{"compound": "LuTl", "space_group": "Pm3̄m, #221", "system": "element: H", "method": "DFT-r2SCAN", "mean binding energy of H in the voids [eV per atom]": 0.41, "swelling on filling with H [%]": 41.1, "energy above rivals once filled with H [meV per atom]": 180}
{"compound": "orthorhombic Ca2Si", "space_group": "Pnma", "system": "element: H", "method": "DFT-r2SCAN", "mean binding energy of H in the voids [eV per atom]": 0.33, "swelling on filling with H [%]": 9.0, "H atoms taken up per formula unit": 2, "energy above rivals once filled with H [meV per atom]": 188, "size of the change of volume for each H atom added [Å³]": 3.7}
{"compound": "Ti2ReCu2", "space_group": "I4/mmm", "system": "element: H", "method": "DFT-r2SCAN", "mean binding energy of H in the voids [eV per atom]": -0.12, "swelling on filling with H [%]": 30.7, "H atoms taken up per formula unit": 4, "energy above rivals once filled with H [meV per atom]": 233}
{"compound": "LuZnIn", "space_group": "P6̄2m, #189", "system": "element: H", "method": "DFT-r2SCAN", "mean binding energy of H in the voids [eV per atom]": 0.25, "swelling on filling with H [%]": 0.5, "H atoms taken up per formula unit": 0.33, "energy above rivals once filled with H [meV per atom]": 43, "size of the change of volume for each H atom added [Å³]": 0.9}